Calculated properties

At the PET-OMat-S (machine-learned potential) level, SnCSi6 (R3m) shows an atomic volume of 19.0 Å³ per atom.
At the r²SCAN level, R8 elemental silicon (R-3) shows a volumetric mass density of 2.570 g/cm^3, a mean nearest-neighbour distance of 2.350 angstrom, an a-axis lattice constant of 9.424 angstrom, a unit-cell edge length c of 5.661 angstrom and a mean Si–neighbor distance (4 nearest neighbors) of 2.375 angstrom. In experiments on Si (diamond cubic, Fd-3m), the density is 2329 kg/m³ (298 K).